DFT results

Crystal & Symmetry & Case & Theory & Volume [Å³/atom] \\
\hline
Co2Cr & Cmcm & -2% biaxial strain in the (001) plane & PET-OMat-S (machine-learned potential) & 10.3 \\
Ru6TiSi5 & Cmmm & - & HSE06 hybrid DFT & 12.5 \\
Ni2Sc2S7 & Fd-3m & - & r2SCAN meta-GGA & 17.5 \\
Al3Zr5 & I4/mcm & - & EAM (force field) & 21.5 \\